Relaxed structures from a DFT study of W substituting for Si at the Σ9 (221)[1-10] symmetric tilt grain boundary in fluorite CoSi2

They can include metastable forms and reference structures, such as a clean host or a free molecule. Learned potentials proposed many of the starting structures, and made any amorphous part.

A slab (Co84Si167W), relaxed in r2SCAN with the first 42 atoms held:
252
Lattice="11.276 0 0 0 11.276 0 0 0 37.57" pbc="T T F"
Si 0.838 6.887 16.794
Si 4.597 6.887 16.794
Si 8.356 6.887 16.794
Si 2.748 1.218 16.913
Si 6.507 1.218 16.913
Si 10.266 1.218 16.913
Co 0.875 2.453 17.428
Co 4.633 2.453 17.428
Co 8.392 2.453 17.428
Si 2.754 3.601 17.701
Si 6.513 3.601 17.701
Si 10.271 3.601 17.701
Si 0.875 9.292 17.97
Si 4.634 9.292 17.97
Si 8.392 9.292 17.97
Co 2.731 10.625 18.199
Co 6.49 10.625 18.199
Co 10.249 10.625 18.199
Si 0.838 0.519 18.541
Si 4.596 0.519 18.541
Si 8.355 0.519 18.541
Si 1.045 6.157 19.025
Si 4.804 6.157 19.025
Si 8.562 6.157 19.025
Co 2.91 4.987 19.367
Co 6.669 4.987 19.367
Co 10.427 4.987 19.367
Si 1.008 3.654 19.596
Si 4.766 3.654 19.596
Si 8.525 3.654 19.596
Si 2.888 9.239 19.865
Si 6.646 9.239 19.865
Si 10.405 9.239 19.865
Co 1.008 8.091 20.138
Co 4.767 8.091 20.138
Co 8.525 8.091 20.138
Si 2.893 6.856 20.653
Si 6.652 6.856 20.653
Si 10.41 6.856 20.653
Si 1.044 1.249 20.772
Si 4.803 1.249 20.772
Si 8.562 1.249 20.772
Si 2.747 5.024 6.491
Si 6.506 5.024 6.491
Si 10.265 5.024 6.491
Co 0.867 6.328 6.803
Co 4.626 6.328 6.803
Co 8.385 6.328 6.803
Si 2.747 7.515 7.316
Si 6.506 7.515 7.316
Si 10.264 7.515 7.316
Si 0.867 1.932 7.374
Si 4.626 1.932 7.374
Si 8.384 1.932 7.374
Co 2.746 3.15 7.702
Co 6.504 3.15 7.702
Co 10.263 3.15 7.702
Si 0.866 4.426 8.098
Si 4.625 4.426 8.098
Si 8.384 4.426 8.098
Si 2.746 10.045 8.156
Si 6.504 10.045 8.156
Si 10.263 10.045 8.156
Co 0.866 11.248 8.527
Co 4.625 11.248 8.527
Co 8.383 11.248 8.527
Si 2.745 1.25 8.993
Si 6.504 1.25 8.993
Si 10.263 1.25 8.993
Si 0.868 6.908 9.007
Si 4.627 6.908 9.007
Si 8.386 6.908 9.007
Co 2.747 8.148 9.487
Co 6.506 8.148 9.487
Co 10.265 8.148 9.487
Si 2.745 3.778 9.894
Si 6.504 3.778 9.895
Si 10.262 3.778 9.894
Si 0.867 9.398 9.897
Si 4.625 9.398 9.897
Si 8.384 9.398 9.897
Co 0.865 5.031 10.329
Co 4.624 5.031 10.329
Co 8.383 5.031 10.329
Si 0.863 0.62 10.74
Si 4.622 0.62 10.741
Si 8.381 0.62 10.741
Si 2.743 6.264 10.802
Si 6.502 6.264 10.802
Si 10.261 6.264 10.802
Co 2.741 1.88 11.198
Co 6.5 1.88 11.198
Co 10.259 1.88 11.198
Si 0.861 3.137 11.652
Si 4.62 3.137 11.652
Si 8.378 3.137 11.652
Si 2.74 8.77 11.698
Si 6.499 8.77 11.698
Si 10.258 8.77 11.698
Co 0.862 10.028 12.105
Co 4.62 10.028 12.105
Co 8.379 10.028 12.105
Si 2.741 0.001 12.517
Si 6.499 0.001 12.517
Si 10.258 0.001 12.517
Si 0.86 5.641 12.553
Si 4.619 5.641 12.553
Si 8.377 5.641 12.553
Co 2.738 6.886 13.026
Co 6.497 6.886 13.025
Co 10.256 6.886 13.025
Si 2.738 2.519 13.41
Si 6.496 2.519 13.41
Si 10.255 2.519 13.41
Si 0.857 8.155 13.439
Si 4.616 8.155 13.439
Si 8.374 8.155 13.439
Co 0.857 3.772 13.886
Co 4.615 3.772 13.886
Co 8.374 3.772 13.886
Si 0.859 10.637 14.316
Si 4.617 10.638 14.316
Si 8.376 10.638 14.316
Si 2.734 5.017 14.365
Si 6.492 5.017 14.365
Si 10.251 5.017 14.365
Co 2.738 0.627 14.717
Co 6.497 0.627 14.717
Co 10.255 0.627 14.717
Si 0.858 1.861 15.167
Si 4.617 1.861 15.167
Si 8.375 1.861 15.167
Si 2.726 7.503 15.214
Si 6.485 7.503 15.214
Si 10.244 7.503 15.214
Co 0.851 8.762 15.686
Co 4.61 8.762 15.686
Co 8.369 8.762 15.686
Si 2.732 10.016 16.049
Si 6.491 10.016 16.049
Si 10.25 10.016 16.049
Si 0.854 4.34 16.06
Si 4.613 4.34 16.06
Si 8.371 4.34 16.06
Co 2.722 5.629 16.669
Co 6.481 5.629 16.668
Co 10.239 5.629 16.668
Co 2.922 11.269 20.891
Co 6.68 11.265 20.898
Co 10.438 11.268 20.892
Si 2.91 4.378 21.518
Si 6.669 4.379 21.517
Si 10.427 4.378 21.518
Si 1.032 9.978 21.509
Si 4.787 9.977 21.508
Si 8.551 9.977 21.508
Co 1.033 3.126 21.881
Co 4.793 3.125 21.878
Co 8.549 3.125 21.878
Si 2.918 1.863 22.351
Si 6.677 1.863 22.35
Si 10.435 1.863 22.352
Si 1.027 7.503 22.402
Si 4.784 7.499 22.4
Si 8.547 7.499 22.4
Co 6.666 6.267 22.847
Co 10.426 6.265 22.85
Co 2.906 6.266 22.85
Si 4.788 5 23.248
Si 8.547 5 23.248
Si 6.673 10.648 23.201
Si 2.911 10.657 23.202
Si 10.434 10.656 23.202
Si 1.03 5.001 23.254
Co 1.036 9.413 23.683
Co 4.789 9.407 23.682
Co 8.558 9.407 23.682
Si 1.038 2.516 24.13
Si 4.794 2.514 24.124
Si 8.557 2.513 24.124
Si 2.912 8.152 24.17
Si 6.673 8.157 24.16
Si 10.435 8.152 24.169
Co 2.916 1.249 24.54
Co 6.676 1.239 24.534
Co 10.437 1.248 24.54
Si 6.676 5.64 25.046
Si 4.796 11.272 25.02
Si 8.557 11.272 25.02
Si 2.916 5.646 25.056
Si 10.434 5.645 25.056
Si 1.039 11.267 25.054
Co 1.039 4.39 25.466
Co 4.797 4.391 25.455
Co 8.557 4.391 25.455
Si 6.678 3.127 25.848
Si 2.92 3.131 25.878
Si 10.437 3.13 25.877
Si 1.039 8.791 25.917
Si 4.798 8.773 25.914
Si 8.556 8.773 25.913
Co 2.917 7.522 26.387
Co 6.679 7.515 26.372
Co 10.441 7.522 26.386
Si 2.921 0.619 26.754
Si 6.68 0.606 26.756
Si 10.438 0.618 26.753
Si 1.042 6.257 26.841
Si 4.797 6.253 26.826
Si 8.561 6.253 26.826
Co 4.797 10.656 27.246
Co 8.564 10.655 27.247
Co 1.043 10.667 27.307
Si 4.804 3.744 27.655
Si 8.557 3.744 27.655
Si 1.042 3.75 27.67
Si 2.924 9.402 27.712
Si 6.681 9.405 27.686
Si 10.44 9.401 27.712
Co 6.681 2.494 28.041
Co 2.93 2.493 28.086
Co 10.432 2.492 28.086
Si 1.044 1.297 28.594
Si 4.804 1.251 28.576
Si 8.559 1.25 28.576
Si 2.943 6.881 28.596
Si 6.68 6.883 28.574
Si 10.419 6.881 28.595
Co 1.043 5.595 29.046
Co 4.814 5.581 29.038
Co 8.548 5.581 29.037
Si 2.931 4.394 29.404
Si 6.681 4.37 29.434
Si 10.432 4.394 29.404
Si 4.818 10.055 29.471
Si 8.544 10.054 29.471
W 1.043 10.06 29.63
Co 2.962 8.77 29.924
Co 6.681 8.774 29.888
Co 10.401 8.769 29.925
Si 6.682 1.91 30.22
Si 1.045 7.503 30.206
Si 4.838 7.511 30.221
Si 8.524 7.512 30.22
Si 2.948 1.895 30.278
Si 10.415 1.894 30.278
Co 4.848 0.687 30.791
Co 8.514 0.685 30.792
Co 1.044 0.754 30.839
Si 6.681 10.628 31.108
Si 3.023 10.72 31.161
Si 10.34 10.719 31.162

A slab (Co84Si167W), relaxed in r2SCAN with the first 42 atoms held:
252
Lattice="11.276 0 0 0 11.276 0 0 0 37.57" pbc="T T F"
Si 0.838 6.887 16.794
Si 4.597 6.887 16.794
Si 8.356 6.887 16.794
Si 2.748 1.218 16.913
Si 6.507 1.218 16.913
Si 10.266 1.218 16.913
Co 0.875 2.453 17.428
Co 4.633 2.453 17.428
Co 8.392 2.453 17.428
Si 2.754 3.601 17.701
Si 6.513 3.601 17.701
Si 10.271 3.601 17.701
Si 0.875 9.292 17.97
Si 4.634 9.292 17.97
Si 8.392 9.292 17.97
Co 2.731 10.625 18.199
Co 6.49 10.625 18.199
Co 10.249 10.625 18.199
Si 0.838 0.519 18.541
Si 4.596 0.519 18.541
Si 8.355 0.519 18.541
Si 1.045 6.157 19.025
Si 4.804 6.157 19.025
Si 8.562 6.157 19.025
Co 2.91 4.987 19.367
Co 6.669 4.987 19.367
Co 10.427 4.987 19.367
Si 1.008 3.654 19.596
Si 4.766 3.654 19.596
Si 8.525 3.654 19.596
Si 2.888 9.239 19.865
Si 6.646 9.239 19.865
Si 10.405 9.239 19.865
Co 1.008 8.091 20.138
Co 4.767 8.091 20.138
Co 8.525 8.091 20.138
Si 2.893 6.856 20.653
Si 6.652 6.856 20.653
Si 10.41 6.856 20.653
Si 1.044 1.249 20.772
Si 4.803 1.249 20.772
Si 8.562 1.249 20.772
Si 2.75 5.016 6.488
Si 6.508 5.016 6.489
Si 10.267 5.016 6.489
Co 0.87 6.32 6.8
Co 4.628 6.32 6.801
Co 8.387 6.32 6.801
Si 2.749 7.507 7.314
Si 6.508 7.507 7.314
Si 10.267 7.507 7.314
Si 0.869 1.924 7.371
Si 4.628 1.924 7.371
Si 8.387 1.924 7.371
Co 2.748 3.142 7.698
Co 6.507 3.142 7.698
Co 10.265 3.142 7.698
Si 0.869 4.418 8.096
Si 4.627 4.418 8.096
Si 8.386 4.418 8.096
Si 2.748 10.038 8.154
Si 6.506 10.038 8.154
Si 10.265 10.038 8.154
Co 0.868 11.241 8.524
Co 4.627 11.241 8.524
Co 8.385 11.241 8.524
Si 2.748 1.244 8.992
Si 6.506 1.243 8.992
Si 10.265 1.243 8.992
Si 0.87 6.901 9.004
Si 4.629 6.901 9.004
Si 8.388 6.901 9.004
Co 2.749 8.141 9.485
Co 6.508 8.141 9.485
Co 10.267 8.141 9.485
Si 2.747 3.771 9.892
Si 6.506 3.771 9.892
Si 10.264 3.771 9.892
Si 0.869 9.392 9.896
Si 4.627 9.392 9.896
Si 8.386 9.392 9.896
Co 0.867 5.025 10.327
Co 4.626 5.025 10.327
Co 8.384 5.025 10.327
Si 0.865 0.614 10.738
Si 4.624 0.614 10.739
Si 8.382 0.614 10.739
Si 2.745 6.258 10.801
Si 6.504 6.258 10.801
Si 10.262 6.258 10.801
Co 2.743 1.875 11.196
Co 6.502 1.874 11.196
Co 10.261 1.875 11.196
Si 0.863 3.132 11.651
Si 4.621 3.132 11.651
Si 8.38 3.132 11.651
Si 2.742 8.765 11.695
Si 6.501 8.765 11.695
Si 10.259 8.765 11.695
Co 0.863 10.024 12.103
Co 4.622 10.023 12.104
Co 8.38 10.023 12.104
Si 2.742 11.273 12.517
Si 6.501 11.273 12.517
Si 10.259 11.273 12.517
Si 0.861 5.637 12.551
Si 4.62 5.637 12.551
Si 8.379 5.637 12.551
Co 2.74 6.882 13.024
Co 6.498 6.882 13.024
Co 10.257 6.882 13.024
Si 2.739 2.516 13.408
Si 6.497 2.515 13.408
Si 10.256 2.516 13.408
Si 0.859 8.151 13.438
Si 4.617 8.151 13.438
Si 8.376 8.151 13.438
Co 0.858 3.769 13.885
Co 4.616 3.768 13.885
Co 8.375 3.768 13.885
Si 0.86 10.635 14.315
Si 4.618 10.635 14.315
Si 8.377 10.635 14.315
Si 2.735 5.014 14.365
Si 6.494 5.014 14.364
Si 10.252 5.014 14.364
Co 2.739 0.625 14.716
Co 6.497 0.625 14.717
Co 10.256 0.625 14.716
Si 0.859 1.859 15.166
Si 4.617 1.858 15.167
Si 8.376 1.858 15.167
Si 2.727 7.501 15.213
Si 6.486 7.501 15.213
Si 10.244 7.501 15.213
Co 0.852 8.761 15.685
Co 4.611 8.761 15.685
Co 8.37 8.761 15.685
Si 2.733 10.014 16.049
Si 6.492 10.014 16.049
Si 10.25 10.014 16.049
Si 0.855 4.338 16.059
Si 4.614 4.338 16.059
Si 8.372 4.338 16.059
Co 2.723 5.628 16.668
Co 6.481 5.628 16.668
Co 10.239 5.628 16.667
Co 2.922 11.267 20.891
Co 6.68 11.264 20.902
Co 10.438 11.266 20.892
Si 2.909 4.375 21.52
Si 6.669 4.376 21.517
Si 10.428 4.375 21.52
Si 1.032 9.977 21.505
Si 4.789 9.976 21.508
Si 8.55 9.976 21.508
Co 1.033 3.122 21.886
Co 4.793 3.123 21.881
Co 8.551 3.123 21.881
Si 2.919 1.858 22.354
Si 6.678 1.862 22.354
Si 10.436 1.858 22.354
Si 1.028 7.493 22.396
Si 4.786 7.497 22.399
Si 8.545 7.496 22.398
Co 2.908 6.264 22.848
Co 6.666 6.263 22.849
Co 10.425 6.263 22.848
Si 4.789 4.997 23.248
Si 8.547 4.997 23.249
Si 6.673 10.646 23.204
Si 2.912 10.652 23.196
Si 10.434 10.651 23.197
Si 1.031 4.997 23.253
Co 1.036 9.402 23.677
Co 4.789 9.405 23.684
Co 8.559 9.404 23.684
Si 1.038 2.514 24.137
Si 4.796 2.509 24.127
Si 8.558 2.508 24.127
Si 2.913 8.151 24.164
Si 6.673 8.155 24.16
Si 10.435 8.151 24.164
Co 2.914 1.238 24.543
Co 6.677 1.238 24.543
Co 10.439 1.237 24.544
Si 2.922 5.631 25.046
Si 6.677 5.642 25.049
Si 10.431 5.63 25.045
Si 1.04 11.254 25.031
Si 4.8 11.27 25.02
Si 8.556 11.269 25.02
Co 1.04 4.392 25.464
Co 4.805 4.387 25.458
Co 8.55 4.387 25.459
Si 2.927 3.129 25.873
Si 6.678 3.122 25.863
Si 10.43 3.13 25.873
Si 1.04 8.756 25.913
Si 4.802 8.768 25.917
Si 8.555 8.768 25.916
Co 2.927 7.498 26.374
Co 6.679 7.513 26.372
Co 10.432 7.498 26.374
Si 2.928 0.614 26.762
Si 6.68 0.612 26.77
Si 10.435 0.615 26.764
Si 4.801 6.249 26.832
Si 8.558 6.249 26.831
Si 1.042 6.258 26.837
Co 4.801 10.657 27.244
Co 8.563 10.656 27.244
Co 1.043 10.636 27.271
Si 1.044 3.789 27.677
Si 4.814 3.778 27.681
Si 8.551 3.777 27.681
Si 2.932 9.384 27.682
Si 6.681 9.408 27.686
Si 10.432 9.383 27.682
Co 2.935 2.51 28.076
Co 6.684 2.501 28.064
Co 10.432 2.51 28.077
W 1.046 1.267 28.634
Si 4.809 1.27 28.569
Si 8.557 1.269 28.569
Si 2.929 6.889 28.592
Si 6.682 6.898 28.577
Si 10.435 6.889 28.592
Co 8.547 5.623 29.048
Co 1.044 5.627 29.052
Co 4.816 5.624 29.05
Si 6.682 4.387 29.432
Si 10.428 4.395 29.45
Si 2.936 4.394 29.45
Si 1.044 10.018 29.527
Si 4.8 10.088 29.479
Si 8.565 10.088 29.48
Co 2.936 8.796 29.888
Co 6.682 8.796 29.885
Co 10.429 8.796 29.888
Si 6.684 1.927 30.249
Si 1.045 7.572 30.215
Si 4.813 7.575 30.205
Si 8.552 7.575 30.203
Si 2.993 1.956 30.332
Si 10.375 1.954 30.331
Co 1.046 0.68 30.84
Co 4.834 0.713 30.785
Co 8.533 0.712 30.787
Si 2.946 10.687 31.112
Si 6.683 10.66 31.086
Si 10.422 10.687 31.112

A slab (Co84Si167W), relaxed in r2SCAN with the first 42 atoms held:
252
Lattice="11.276 0 0 0 11.276 0 0 0 37.57" pbc="T T F"
Si 0.838 6.887 16.794
Si 4.597 6.887 16.794
Si 8.356 6.887 16.794
Si 2.748 1.218 16.913
Si 6.507 1.218 16.913
Si 10.266 1.218 16.913
Co 0.875 2.453 17.428
Co 4.633 2.453 17.428
Co 8.392 2.453 17.428
Si 2.754 3.601 17.701
Si 6.513 3.601 17.701
Si 10.271 3.601 17.701
Si 0.875 9.292 17.97
Si 4.634 9.292 17.97
Si 8.392 9.292 17.97
Co 2.731 10.625 18.199
Co 6.49 10.625 18.199
Co 10.249 10.625 18.199
Si 0.838 0.519 18.541
Si 4.596 0.519 18.541
Si 8.355 0.519 18.541
Si 1.045 6.157 19.025
Si 4.804 6.157 19.025
Si 8.562 6.157 19.025
Co 2.91 4.987 19.367
Co 6.669 4.987 19.367
Co 10.427 4.987 19.367
Si 1.008 3.654 19.596
Si 4.766 3.654 19.596
Si 8.525 3.654 19.596
Si 2.888 9.239 19.865
Si 6.646 9.239 19.865
Si 10.405 9.239 19.865
Co 1.008 8.091 20.138
Co 4.767 8.091 20.138
Co 8.525 8.091 20.138
Si 2.893 6.856 20.653
Si 6.652 6.856 20.653
Si 10.41 6.856 20.653
Si 1.044 1.249 20.772
Si 4.803 1.249 20.772
Si 8.562 1.249 20.772
Si 2.747 5.021 6.489
Si 6.506 5.02 6.489
Si 10.265 5.021 6.489
Co 0.867 6.324 6.802
Co 4.626 6.324 6.802
Co 8.385 6.324 6.802
Si 2.747 7.511 7.315
Si 6.506 7.511 7.315
Si 10.265 7.511 7.315
Si 0.867 1.928 7.372
Si 4.626 1.929 7.372
Si 8.384 1.928 7.372
Co 2.746 3.146 7.699
Co 6.505 3.146 7.699
Co 10.263 3.146 7.699
Si 0.867 4.422 8.097
Si 4.625 4.422 8.097
Si 8.384 4.422 8.097
Si 2.746 10.042 8.155
Si 6.505 10.042 8.155
Si 10.263 10.042 8.155
Co 0.866 11.245 8.525
Co 4.625 11.245 8.525
Co 8.383 11.245 8.525
Si 2.746 1.248 8.992
Si 6.504 1.248 8.992
Si 10.263 1.248 8.992
Si 0.868 6.905 9.006
Si 4.627 6.905 9.006
Si 8.386 6.905 9.006
Co 2.748 8.145 9.486
Co 6.506 8.145 9.486
Co 10.265 8.145 9.486
Si 2.745 3.775 9.892
Si 6.504 3.775 9.893
Si 10.263 3.775 9.893
Si 0.867 9.396 9.896
Si 4.625 9.396 9.897
Si 8.384 9.396 9.897
Co 0.865 5.028 10.328
Co 4.624 5.029 10.328
Co 8.383 5.028 10.328
Si 0.864 0.618 10.739
Si 4.622 0.618 10.74
Si 8.381 0.618 10.74
Si 2.743 6.261 10.802
Si 6.502 6.261 10.802
Si 10.261 6.261 10.802
Co 2.742 1.878 11.197
Co 6.5 1.878 11.197
Co 10.259 1.878 11.197
Si 0.861 3.135 11.652
Si 4.62 3.135 11.652
Si 8.379 3.135 11.651
Si 2.74 8.768 11.697
Si 6.499 8.768 11.697
Si 10.258 8.768 11.697
Co 0.862 10.026 12.104
Co 4.62 10.026 12.104
Co 8.379 10.026 12.104
Si 2.741 0 12.517
Si 6.499 -0.001 12.517
Si 10.258 -0.001 12.517
Si 0.86 5.639 12.552
Si 4.619 5.639 12.552
Si 8.377 5.639 12.552
Co 2.739 6.885 13.025
Co 6.497 6.885 13.025
Co 10.256 6.885 13.025
Si 2.738 2.518 13.409
Si 6.496 2.518 13.409
Si 10.255 2.518 13.409
Si 0.857 8.153 13.439
Si 4.616 8.153 13.439
Si 8.374 8.153 13.439
Co 0.857 3.77 13.885
Co 4.615 3.77 13.885
Co 8.374 3.77 13.885
Si 0.859 10.637 14.315
Si 4.617 10.637 14.315
Si 8.376 10.637 14.315
Si 2.734 5.016 14.365
Si 6.492 5.016 14.365
Si 10.251 5.016 14.364
Co 2.738 0.626 14.716
Co 6.496 0.626 14.717
Co 10.255 0.626 14.717
Si 0.858 1.86 15.167
Si 4.616 1.86 15.167
Si 8.375 1.86 15.167
Si 2.726 7.503 15.214
Si 6.485 7.503 15.213
Si 10.244 7.503 15.213
Co 0.852 8.762 15.685
Co 4.61 8.762 15.685
Co 8.369 8.762 15.686
Si 2.732 10.015 16.049
Si 6.491 10.015 16.049
Si 10.25 10.015 16.049
Si 0.854 4.339 16.059
Si 4.613 4.339 16.059
Si 8.372 4.339 16.059
Co 2.722 5.629 16.667
Co 6.481 5.629 16.666
Co 10.239 5.629 16.666
Co 2.921 11.269 20.896
Co 6.681 11.267 20.898
Co 10.438 11.266 20.897
Si 2.91 4.375 21.515
Si 6.668 4.376 21.516
Si 10.429 4.375 21.516
Si 1.033 9.975 21.509
Si 4.789 9.975 21.51
Si 8.549 9.976 21.508
Co 1.033 3.124 21.881
Co 4.793 3.124 21.881
Co 8.551 3.125 21.882
Si 2.919 1.865 22.351
Si 6.678 1.862 22.351
Si 10.435 1.862 22.351
Si 1.032 7.497 22.401
Si 4.782 7.498 22.401
Si 8.545 7.495 22.399
Co 2.908 6.26 22.847
Co 6.663 6.263 22.849
Co 10.429 6.262 22.849
Si 8.547 5 23.249
Si 2.914 10.646 23.198
Si 6.671 10.645 23.199
Si 10.434 10.644 23.199
Si 1.03 4.997 23.254
Si 4.789 4.997 23.255
Co 1.04 9.403 23.684
Co 4.791 9.404 23.684
Co 8.553 9.401 23.68
Si 1.034 2.507 24.125
Si 4.8 2.508 24.125
Si 8.555 2.511 24.128
Si 2.915 8.139 24.194
Si 6.672 8.152 24.164
Si 10.434 8.152 24.164
Co 2.917 1.241 24.538
Co 6.678 1.236 24.535
Co 10.433 1.236 24.535
Si 2.917 5.644 25.046
Si 6.678 5.64 25.047
Si 10.431 5.64 25.048
Si 1.04 11.27 25.026
Si 4.796 11.27 25.026
Si 8.556 11.264 25.019
Co 1.037 4.387 25.467
Co 4.8 4.387 25.467
Co 8.556 4.395 25.462
Si 2.92 3.137 25.855
Si 6.68 3.126 25.855
Si 10.434 3.126 25.855
Si 1.045 8.771 25.914
Si 4.792 8.771 25.913
Si 8.557 8.768 25.916
Co 2.921 7.487 26.434
Co 6.676 7.513 26.378
Co 10.44 7.513 26.378
Si 2.92 0.606 26.759
Si 6.678 0.601 26.756
Si 10.44 0.601 26.756
Si 1.024 6.241 26.839
Si 4.817 6.241 26.839
Si 8.559 6.258 26.833
Co 8.56 10.647 27.249
Co 1.045 10.655 27.256
Co 4.798 10.655 27.255
Si 1.016 3.749 27.688
Si 4.825 3.747 27.688
Si 8.559 3.768 27.671
Si 2.922 9.404 27.707
Si 6.673 9.4 27.695
Si 10.448 9.399 27.695
Co 2.922 2.493 28.029
Co 6.704 2.478 28.042
Co 10.417 2.478 28.041
Si 8.561 1.248 28.573
Si 1.042 1.278 28.564
Si 4.803 1.279 28.563
Si 6.692 6.907 28.592
Si 10.425 6.906 28.592
W 2.921 6.832 28.726
Co 0.982 5.59 29.07
Co 4.86 5.589 29.07
Co 8.559 5.624 29.055
Si 2.922 4.307 29.448
Si 6.731 4.33 29.445
Si 10.389 4.331 29.446
Si 1.043 10.114 29.508
Si 4.801 10.114 29.507
Si 8.56 10.091 29.496
Co 2.922 8.84 29.922
Co 6.692 8.823 29.902
Co 10.429 8.822 29.903
Si 0.98 7.62 30.236
Si 4.865 7.621 30.234
Si 8.561 7.584 30.208
Si 6.7 1.941 30.253
Si 10.421 1.944 30.253
Si 2.922 1.968 30.276
Co 1.026 0.747 30.775
Co 4.818 0.745 30.773
Co 8.561 0.722 30.795
Si 6.681 10.714 31.101
Si 10.442 10.713 31.1
Si 2.922 10.763 31.103
